Calculated properties

We ran r²SCAN+rVV10 on a (100)-oriented Ta4Mo3 surface [C2/m] (t_film = 10.1 Å) and found that its work function is 4.23 eV.
We ran DFT (PBEsol) on a (100)-oriented RuO2 surface [C2/m] (t_film = 20.7 Å) and found that its work function is 5.65 eV. In experiments on RuO2 (P42/mnm), the work function is 4.9 eV.
We ran DFT (r2SCAN) on a (10-11)-oriented Cu6Zn surface [R-3] (t_film = 8.5 Å) and found that its work function is 4.26 eV.
We ran N12 on a (100)-oriented Mg2LaPt2 surface [I4/mmm] (t_film = 4.1 Å) and found that its work function is 3.16 eV.
We ran r²SCAN+SOC on the (110) surface of TiTe4 [P4/mcc] (18.2 Å film) and found that its work function is 4.46 eV.
When a (110)-oriented NbMnRuIr surface [F-43m] (t_film = 8.7 Å) is calculated with vdW-DF, the work function is 4.26 eV.
When a (001) film of Ta2Pt4Ni3 (about 8 Å thick (on the ordered crystal's own axes), with Cu for the outermost Ni) is calculated with hybrid DFT (HSE06), the work function is 4.98 eV.
When a sheet of HfVS2Se2 [C2/m] (1 layer) is calculated with HSE06+D3(BJ) (remark: doubtful), the work function is 6.11 eV.